Calculated properties

[harmonic transition-state theory on RPBE//rev-vdW-DF2] the reaction HCOOH* → HCO* + OH* on Ir(111) precovered with 3.1 acac per nm², 1.61 nm² cell, acac: acetylacetonate (remark: the layer has a lower arrangement that the search missed; counts from the reactant's rearranged layer; the top may be too high, as its layer is in a higher form than the reactant's; the search may have missed a lower arrangement of the layer; any barrier to entering the layer is left out): log10 of the reactive sticking coefficient at 300 °C, neglecting site blocking by the layer = -22.9
[ωB97M-V//ωB97X-D3(BJ)] gas-phase insertion TaH3Cp2 + SiF2 → TaH2(SiHF2)Cp2 (remark: this method missed its lab check on activation energies): enthalpy of activation at 298 K (singlet pathway, from separated reactants) = -10.1 kJ mol⁻¹
[ωB97M-V//r²SCAN+rVV10] SiH2(NHtBu)2 adsorbed on a free monolayer of MoS2, with one top S in 16 missing, coverage 0.72 × 10¹⁴ cm⁻², molecular state (remark: not checked against measurements): E_ads (negative for stable adsorption) = -0.85 eV
[PBE0-D3(BJ)//ωB97X-D3(BJ)] reactant-complex minimum on the gas-phase potential energy surface for the protolysis NbCl5 + CH3C(O)OH → Nb(CH3C(O)O)Cl4 + HCl, 2S+1 = 1 (remark: not checked against measurements): relative enthalpy at 298 K (vs. separated reactants) = -85.0 kJ mol⁻¹
[DD-r²SCAN] α-Al2O3 (R-3c), Re on Al's site, net spin 2 μB at charge +2 and 3 μB at charge +1: (1+/2+) level relative to the valence band maximum = 2.69 eV, (1+/2+) level's depth below the conduction band minimum = 7.46 eV
[PBEsol on rescaled r²SCAN geometries] niobium mononitride (P-6m2), V_N–F complex, 6 Nb and 8 N around the F atom, energy to form the vacancy counted, F2 gas as the F source, removed N placed in a pure N reservoir (remark: not checked against measurements): solution energy E_sol excluding zero-point energy = 1.79 eV, solution energy including r2SCAN zero-point energy = 1.82 eV
[ωB97M-V/SMD//B3LYP-D4] rupture of the Si–N linkage upon H2PO4⁻ attack on Si(NHSiH3)F2–NHSiH3 (a molecular model of silicon nitride) in aqueous media, 3 extra explicit H2O, [etchant] = 1 M, associative pathway (remark: this method missed its lab check; ωB97M-V's Si-N barriers are far below those from measured etch rates): gas-phase electronic contribution to the activation free energy at 25 °C = -145.7 kJ mol⁻¹, implicit solvation contribution to the free energy barrier at 25 °C = 118.9 kJ mol⁻¹, zero-point correction to the Gibbs free energy barrier at 25 °C = 8.7 kJ mol⁻¹, thermal enthalpy contribution to the Gibbs free energy of activation at 25 °C = -1.2 kJ mol⁻¹, entropic contribution (−TΔS‡) to the Gibbs free energy of activation at 25 °C = 57.4 kJ mol⁻¹
[TASK] germanium vacancy close to the Ge(001)/GeO2 interface, 7.9 Å into the Ge from interface 1, at a site bonded to 4 Ge (remark: one site in one model; shallow levels aren't counted): equilibrium trap charge state with E_F at E_v of Ge = -1 e, stable charge state with the Fermi level at the conduction band minimum of Ge = -3 e
[r²SCAN on r²SCAN+rVV10 geometries] hydroxylated (0001) surface of wurtzite ZnO with 5.6 bridging OH groups per nm², surface Zn atom (bonded to 3 O, and to N of the adsorbate; 1.0 Å below the adsorbate-free surface's top heavy atom) beside intact adsorbed HfCp(NMe2)3, adsorption density 0.92 nm⁻² (remark: the slab has an unscreened polarization field; partly dissociated, with a bond stretched by over 18%; a bond of the surface opens): ground-state q_Bader(Zn) = 1.25 e
[RPBE//rev-vdW-DF2] an adlayer of atomic O on Al/Cu-terminated θ-CuAl2(101), 1.41 nm² cell (remark: not checked against measurements; the surface itself rearranges; the thin slab's top layer has slid): adlayer formation energy per adsorbate at 12.8/nm², with gas-phase O2 as the reference state = -3.78 eV
[HISS] diamond cubic silicon (Fd-3m), Au substitutional complexed with a C interstitial, total spin moment of 0 μB in the -1 charge state and 1 μB in the -2 charge state (remark: the same atoms are lower as another defect; the spin is unsure; may be a broken-symmetry spin state): configuration-coordinate difference ΔQ between the q = -1 and q = -2 equilibrium geometries = 1.38 amu^½ Å, max. atomic displacement, -1/-2 = 0.08 angstrom
[RPBE ΔSCF on r²SCAN+rVV10 geometries] adsorbate-free Cu (100) facet, C atom (bonded to O and 2 C, and to Cu of the surface; C-O 1.44 Å, C-C 1.47 to 1.51 Å, C-surface Cu 2.00 Å) of intact adsorbed hexafluoroacetylacetone (enol), adsorption density 0.99 nm⁻² (remark: its lab check passed, but had no case like this): C 1s core-level binding energy (CLBE, Fermi-level reference, aligned to one measured peak) = 285.42 eV